Simulation summary

Calculations on interstitial-type Ga defect near the boundary of non-crystalline Al2O3 on non-crystalline InGa3Zn2O8 (6.8 Å into the amorphous InGa3Zn2O8 from interface 1, bonded to 4 O at charge +3, bonded to 1 In + 3 O at charge +1) with HISS (remark: one site in one model; includes a wider rearrangement of the stack; not converged with the cell's size; the same calculation in HSE06 missed its lab check) yield an effective correlation energy U_eff at charge state +2 of -2.87 eV. Calculations on V_C close to the interface between nitrided SiO2 and the polar faces of 4H-SiC (3.2 Å into the 4H-SiC from interface 2, the C face, (000-1), of 4H-SiC against nitrided SiO2, at a site bonded to 4 Si) with r²SCAN (remark: one site in one model; includes a wider rearrangement of the stack; the carrier is trapped on other atoms nearby; involves a charge that breaks a bond of the interface's own; the same calculation in HSE06 missed its lab check) yield an effective correlation energy U_eff at charge state 0 of 1.17 eV and an effective correlation energy U_eff at charge state -1 of 0.67 eV. Calculations on interstitial-type O defect near the boundary of non-crystalline Al2O3 on non-crystalline InGaZn4O7 (host a-Al2O3, depth from interface 1: 0.1 Å, bonded neighbors: 2 O at q = +2, 2 Al and 3 Zn at q = -2) with HSE (remark: one site in one model; includes a wider rearrangement of the stack; the defect moves or rebonds away from this site; not converged with the cell's size; this method missed its lab check) yield an effective correlation energy U_eff at charge state -1 of -0.28 eV. Calculations on a-Y2O3/a-SiO2 interface with a nearby oxygen vacancy (2.7 Å from interface 1 in a-Y2O3, coordinated by 4 Y) with TASK (remark: one site in one model; not converged with the cell's size; the same calculation in HSE06 missed its lab check) yield an effective correlation energy U_eff at charge state -1 of 0.66 eV. Calculations on O vacancy close to the Ge(001)/SiO2 interface (2.8 Å from interface 2 in a-SiO2, coordinated by 2 Si) with r²SCAN (remark: one site in one model; not converged with the cell's size; the same calculation in HSE06 missed its lab check) yield an effective correlation energy U_eff at charge state +1 of -1.38 eV. Calculations on a vacant arsenic site near the boundary between the Al2O3 overlayer and indium-terminated InAs(001) (interface 1, upper (001) surface of InAs, cation-terminated, adjoining Al2O3: site 2.0 Å within InAs, bonded to 4 In) with r²SCAN (remark: one site in one model; includes a wider rearrangement of the stack; the defect moves or rebonds away from this site; a charge may be bound only by the small cell; the same calculation in HSE06 missed its lab check) yield an effective correlation energy U_eff at charge state -1 of 0.85 eV. Calculations on a-ZrO2/a-Al2O3 interface with a nearby oxygen vacancy (4.1 Å from interface 1 in a-Al2O3, coordinated by 3 Al) with HSE (remark: one site in one model; a nearby site is lower; a lower state of another sort isn't counted; includes a wider rearrangement of the stack; not converged with the cell's size; a lower structure may be missing; this method missed its lab check) yield an effective correlation energy U_eff at charge state +1 of 0.16 eV. With HISS, we obtain for an Al vacancy near the pseudomorphic Al0.5Ga0.5N/GaN(0001) interface (1.0-Å depth in Al0.5Ga0.5N relative to interface 2, where Al0.5Ga0.5N meets the (000-1) N-face of GaN, 4 bonds to N) (remark: one site in one model; the same calculation in HSE06 missed its lab check) an effective correlation energy U_eff at charge state -1 of 0.61 eV and an effective correlation energy U_eff at charge state -2 of 0.40 eV. With HSE, we obtain for a vacant O site near the interface of the Hf0.5Zr0.5O2/SiO2 stack on the (001) face of Si (lower Si(001)/a-SiO2 interface (interface 4), 2.6 Å into the a-SiO2, site bonded to 2 Si) (remark: one site in one model; includes a wider rearrangement of the stack; not converged with the cell's size; this method missed its lab check) an effective correlation energy U_eff at charge state +1 of -2.17 eV. With r2SCAN+rVV10, we obtain for Mo_Al near the a-Al2O3/monolayer MoS2 interface (2.9 Å from interface 1 in a-Al2O3, coordinated by 4 O) (remark: one site in one model; not converged with the cell's size; the same calculation in HSE06 missed its lab check) an effective correlation energy U_eff at charge state +2 of 1.44 eV. Calculations on P on In's site near the interface of Al2O3 on In-terminated InP(001) (0.4 Å into the InP from interface 1, the upper cation-terminated (001) face of InP against Al2O3, at a site bonded to 3 O + 2 P) with TASK (remark: one site in one model; a charge may be bound only by the small cell; the same calculation in HSE06 missed its lab check) yield an effective correlation energy U_eff at charge state 0 of 0.92 eV and an effective correlation energy U_eff at charge state -1 of -0.10 eV. With r²SCAN, we obtain for a-HfO2/a-Al2O3 interface with a nearby oxygen vacancy (1.9 Å from interface 1 in a-HfO2, coordinated by 3 Hf) (remark: one site in one model; the same calculation in HSE06 missed its lab check) an effective correlation energy U_eff at charge state 0 of 0.27 eV and an effective correlation energy U_eff at charge state -1 of 0.24 eV.